monoclinic VSSe in Cm, no. 8 by r2SCAN+D3(BJ) -> volume 19 Å³ per atom
orthorhombic Mg4La2AuAg in Amm2, no. 38, +3.6% (010) biaxial strain, out-of-plane dimension fixed by PBEsol -> density of states within about 0.4 eV of the Fermi level 0.706 states/eV per atom, energy relative to the unstrained cell 19.75 meV/atom, mean in-plane stress, positive in tension 3.377 GPa
orthorhombic Al2STe2 in Imm2, no. 44 by HSE06 -> calculated band gap 3.3 eV
cubic BaSnHf2O6 in Fm-3m, no. 225 by LDA -> calculated band gap 2.6 eV